Calculated properties

compound & system & functional & remark & ionization energy [eV] \\
\hline
PtZrS2Se2 & ultrathin sheet & PBEsol & doubtful & 5.37 \\
V2MoO8 & sheet, -0.5% uniaxial strain along a shortest lattice vector & PBE & doubtful & 8.42 \\
NbBiS2Se2 & ultrathin sheet, biaxially strained in plane by +4.5% & HSE06@PBE & doubtful & 6.02 \\
MoS2 (molybdenum(IV) sulfide) & ultrathin sheet, biaxially strained in plane by -1.2% & r2SCAN & - & 6.11 \\
GaTe (gallium(II) telluride) & ultrathin sheet & PBE0@PBE & - & 5.61 \\
PbPS3 & ultrathin sheet, biaxially strained in plane by +4% & PBEsol & - & 6.18 \\
SnO (stannous oxide) & ultrathin sheet, uniaxial Δa/a0 = +1.5%, with a the shortest lattice vector & r2SCAN & - & 5.76 \\
TiHfS2Se2 & ultrathin sheet, biaxially strained in plane by +6% & PBEsol & doubtful & 6.07 \\